Formula & System & Functional & DOS near E$_F$ (about ±0.2 eV) [states/eV per atom] \\
\hline
Ir-Al compound Ir$_4$Al & (100) thin film, approx. thickness: 9 Å, orientation: {310} (parent cubic basis) & BEEF-vdW & 0.961 \\